DFT results

With MACE-MPA-0 (machine-learned potential), we obtain for monoclinic Al8C2S7O (space group Cm) (remark: doubtful: the cell and its end members may not have kept one structure) an Al4CO4–Al4CS4 mixing energy (Cmc21 endmembers as reference) of 73.79 meV/atom.